First-principles data

Compound & Case & Functional & Remark & Log10 of the uptake rate on TiN(100) over that on Si3N4 (150 °C) \\
\hline
bare TiN(100) substrate compared with an amorphous Si$_{3}$N$_{4}$ substrate exposing 4.3 NH$_{2}$ and 4.3 NH sites per nm² & initial uptake of bis(ethylcyclopentadienyl)ruthenium after the inhibitor trimethoxy(phenyl)silane (100 Pa; a layer with a one-molecule gap in each cell wherever it stays), precursor at 10 Pa & transition-state theory on rev-vdW-DF2//r2SCAN+rVV10 (no better than guessing on published processes) & this method missed its lab check on sticking probabilities; first steps on ideal surfaces, not a film's selectivity; one patch of a glass that a learned potential made; the slab has a lower form; this approach missed its lab check on selectivity; uptake on Si3N4 is rough; uptake on TiN(100) is rough & 19.3 \\